First-principles data

According to AM05, Zn3CdSn2O8 (space group Pm) (under uniaxial strain of -3.6% in the [001] direction) has a harmonic average of the effective mass of holes over crystal directions of 1.350 m₀.
At the LDA level, GaAl5P6 (space group Cm) (under uniaxial strain of -1.6% in the [010] direction) shows a harmonic average of the effective mass of holes over crystal directions of 0.305 m₀.
According to PW91, W3MoO12 (space group I4mm) (+2.4% (001) biaxial strain) (remark: doubtful: the gap is so narrow that the bands may be inverted) has a harmonic average of the effective mass of holes over crystal directions of 1.706 m₀.
According to mBJ, Tl6SeO6 (space group R-3) (on the lattice of Tl6TeO6) has a harmonic average of the effective mass of holes over crystal directions of 1.010 m₀.